1. CoCd<sub>2</sub>Na<sub>3</sub>O<sub>6</sub> in C2/m, no. 12: r2SCAN+U enthalpy of formation -1.31 eV per atom
2. VSrKF<sub>6</sub> in P-31c, no. 163: r2SCAN+U enthalpy of formation -3.50 eV per atom